According to r2SCAN+rVV10, Ag2SiTe3 [Cmc21, #36] has a formation energy from the elements of -0.1 eV/atom.
At the r2SCAN+rVV10 level, Pd2P3S [C2/c, #15] shows a formation energy from the elements of -0.5 eV/atom.
At the r2SCAN+rVV10 level, K3Ti3Bi5Te [P-6m2, #187] shows a formation energy from the elements of -0.5 eV/atom.
According to r2SCAN, Au4Be3 [I-43d, #220] has a formation energy from the elements of 0.0 eV/atom.